DFT results

revPBE run on GeP, nanosheet finished: electron affinity = 3.9 eV
r2SCAN meta-GGA run on (0001)-oriented B6As surface [R-3m], film 7.9 angstroms in thickness finished: electron affinity = 4.2 eV
PBE+D3(BJ) run on InGaSSe [R3m], nanosheet, 3-layer (remark: doubtful) finished: electron affinity = 4.7 eV
DFT (PBE) run on (100)-oriented MnNbO4 surface [I-4m2], film 3.9 angstroms in thickness finished: electron affinity = 5.5 eV
r2SCAN meta-GGA run on In2Ga3As4Sb [R3m], (11-20) surface, 4.2 Å film finished: electron affinity = 3.6 eV
DFT (PBE) run on HfTiO4 [P-421m], (100) surface, 7.1 Å film finished: electron affinity = 5.1 eV
DFT (PBE) run on chalcopyrite ZnGeP2 [I-42d], (110) surface, 5.8 Å film finished: electron affinity = 5.2 eV [observed: ZnGeP2 (I-42d): electron affinity 3.5 eV]
vdW-DF run on MoSeTe [Cm], nanosheet, 1 ML (remark: doubtful) finished: electron affinity = 3.4 eV